Crystal, Symmetry, Case, Functional, Remark, Work function Φ [eV]
ScZrSi, P4/nmm, "(100) surface, 16.0 Å film", PBEsol, -, 3.4
Ag8Sn, I4/mmm, "(001)-oriented surface, 4.1 Å film", r2SCAN+SOC, doubtful, 4.2
Fe4Co, Fmmm, "(010)-oriented surface, 4.0 Å film", PBEsol, -, 4.9
Ta2WMo3N4, P4mm, "(110)-oriented surface, 6.4 Å film", HSE06, -, 3.6
Ca2Pt2Cd, -, "(010) film, about 9 Å thick, with Au for the outermost Pt", HSE06, -, 3.8
TaPd3, Pmmn, "(001)-oriented surface, 4.8 Å film", HSE06, -, 4.9
Ag2SiTe3, Imm2, "(010)-oriented surface, 6.5 Å film", SCAN, -, 4.8
RhPd8, I4/mmm, "(110)-oriented surface, 5.8 Å film", HSE06, -, 5.1
CaPt2GaSn, P4/nmm, "(101)-oriented surface, 7.9 Å film", r2SCAN, -, 3.4
SrRhZn, -, "(100) film, about 9 Å thick (on the ordered crystal's own axes), with Co for the outermost Rh", HSE12s, -, 3.0
Cu4MnSe4, I-42m, "(001) surface, 5.6 Å film", optPBE-vdW, -, 4.7
ZrTi3Se8, R-3m, "sheet, 1 layer", r2SCAN+rVV10, -, 5.5